DFT results

| crystal | space group | system | functional | formation energy [eV/atom] |
|---|---|---|---|---|
| LuSbI6 | C2 | isolated sheet, number of layers: 1 | r²SCAN+D4 | -1.2 |
| Ag2GeSiTe4 | Fmm2 | - | hybrid DFT (HSE06) | -0.1 |